r2SCAN predicts that Nb3V2Zr (Imm2) has a density of 7.520 g cm⁻³, a nearest-neighbor distance averaged over all atoms of 2.703 Å, a cell length a of 4.521 Å, a b of 13.94 Å, a c of 6.612 Å and an average bond length from V to its 8 closest atoms of 2.787 Å.
PET-OMat-S (machine-learned potential) predicts that Pt3NiNb2 (C2) has a formation energy per atom of -0.59 eV atom⁻¹.
HSE06 gives HgPb2ZnS4 (P-42m) (lattice parameters set to ZnCd2HgS4 values) a lowest Γ-point phonon frequency excluding acoustic modes (imaginary reported as negative) of -81.04 cm-1.
DD-RSH-CAM predicts that calcium oxide (P63mc) has a theoretical bandgap of 6.28 eV. When CaO (Fm-3m) is measured, the band gap is 6.9 eV (direct, optical).
TASK predicts that PdSiS4 (C2/m) has a reciprocal of the direction-averaged inverse hole effective mass of 0.956 m0.
HSE06 gives LaAlTe2 (Pm) (-3.6% uniaxial strain along [001]) a lowest Γ-point phonon frequency excluding acoustic modes (imaginary reported as negative) of 75.76 cm-1.
MACE-MPA-0+D3(BJ) (machine-learned potential) gives GaIn3Te4 (R3m) an arithmetic mean of the Voigt and Reuss shear moduli of 12.33 GPa, an E_VRH of 30.46 GPa, an elastic tensor component C11 of 53.04 GPa, an elastic tensor component C12 of 18.80 GPa, an elastic tensor component C13 of 7.57 GPa and an elastic tensor component C33 of 20.91 GPa.
N12-SX gives PtMg2 (I4/mcm) (remark: doubtful) an electronic density of states near the Fermi level (within about 0.2 eV) of 0.134 states/eV per atom.